First-principles data

Crystal & Space group & System & Functional & Remark & Result \\
\hline
Mg5Rh6Bi & - & (010) film, about 13 Å thick ({110} on the underlying cubic axes) & MGGAC & - & electron work function 4.34 eV \\
SrNa2SeS & No. 12 & - & BEEF-vdW & - & SrNa2S2–SrNa2Se2 mixing energy (P-3m1 endmembers as reference) 7.234 meV per atom \\
Ba2CuAgAs2 & No. 38 & - & HSE & - & ρ 5.253 g cm⁻³; nearest-neighbor distance averaged over all atoms 2.687 angstrom; cell parameter a 10.21 angstrom; b lattice parameter 4.862 angstrom; c-axis lattice parameter 15.18 angstrom; avg. distance from Ag to its 4 NNs 2.566 angstrom \\
1T-titanium disulfide & - & point defect Na_{Ti}, 1 in 9 & HSE06+D3(BJ) & doubtful: it includes the strain energy of another functional's geometry & ΔE_sub 6.32 eV \\
Mg5TiIr6 & No. 71 & - & GGA-PBEsol & - & enthalpy of formation -0.39 eV per atom \\
MoVS3Se & No. 6 & atomically thin sheet, 1 layer & LDA & doubtful: it includes the strain energy of another functional's geometry & enthalpy of formation -0.92 eV per atom \\
SrAuCuSi2 & I-4m2 & (100) surface, 6.4 Å film & r2SCAN+SOC & doubtful & D(E) averaged from about 0.2 eV below to about 0.2 eV above EF 0.361 states/eV per atom \\
ordered Ta0.2Nb0.8 & No. 87 & (001) surface, 6.5 Å film & r²SCAN & - & D(E) averaged from about 0.2 eV below to about 0.2 eV above EF 1.429 states/eV per atom \\
Cs2TlRuF6 & No. 225 & (110) surface, 13.0 Å film & r²SCAN & - & magnetic moment per atom 0.10 μ_B/atom \\
ordered In0.25Ga0.75As0.25Sb0.75 & No. 8 & (010) surface, 13.8 Å film & BEEF-vdW & - & calculated Eg 0.00 eV \\
Nb6WZn & No. 139 & point defect Cu_{Zn}, 1 in 4 & r²SCAN & - & ΔE_sub 0.33 eV \\
rock salt chromium nitride & No. 225 & point defect As_{Cr}, 1 in 16 & LDA & not the ground state; doubtful: it includes the strain energy of another functional's geometry & ΔE_sub 2.90 eV \\